First-principles data

| crystal | case | method | remark | thermochemical threshold energy at 0 K [eV] |
|---|---|---|---|---|
| gas-phase dissociative electron attachment e⁻ + nPr → C3H6 + H⁻ | parent molecule: propyl radical | CCSD(T)//ωB97X-D3(BJ) | not checked against measurements | 0.65 |
| the gas-phase dissociative electron attachment e⁻ + NbI → Nb⁻ + I | - | r2SCAN-D4//ωB97X-D3(BJ) | not checked against measurements; includes a large, rough spin-orbit shift; an atom's spin-orbit lowering may be too small | 2.70 |
| OH⁻ formation via the gas-phase ion-pair process Y(OH) + e → OH⁻ + Y⁺ + e | - | PBE0-D3(BJ)//ωB97X-D3(BJ) | not checked against measurements; a ground state's spin is unsure | 10.10 |
| O-atom loss on electron ionization of gaseous RuOCl2 (products: RuCl2⁺ + O + 2 e⁻) | - | B2GP-PLYP-D3(BJ)//ωB97X-D3(BJ) | not checked against measurements; a ground state's spin is unsure | 14.35 |